First-principles data

Formula & Space group & Case & Theory & Result \\
\hline
HgZn4S4Se & Imm2 & - & Stillinger-Weber (force field) & atomic volume 21.5 Å3/atom \\
Ta2Nb5 & - & thin film exposing the (0001) face, thickness ≈ 13 Å, indexed as {111} in the underlying cubic cell & r²SCAN & E_vac − EF 3.81 eV \\
ZnAl & P4/mmm & (110) surface, 11.9 Å film & DFT-LDA & E_vac − EF 4.65 eV \\
RaO(11-20) slab & P63/mmc & 3.9 Å thick & HSE & conduction band minimum below the vacuum level 0.86 eV \\